Computed values

NbPt2S6 (C2/m) by r2SCAN meta-GGA -> density of states within about 0.2 eV of the Fermi level 0.517 states/eV per atom
ZnHg2Te3 (C2), -0.5% uniaxial deformation along [100] by DFT (PBE) -> mean electron effective mass 0.23 m_e